Simulation summary

Formula  Symmetry  Theory  Formation energy per atom [eV atom⁻¹]
CrTiAs2  P-3m1  SevenNet-0 (machine-learned potential)  -0.60
ruthenium aluminum silicide (Ru₄Al₃Si)  No. 47  PET-OMat-S (machine-learned potential)  -0.67
Cs2HgTe  Fm-3m  PET-OMat-S (machine-learned potential)  -0.79
In₄AlSbP₄  No. 44  LDA  -0.22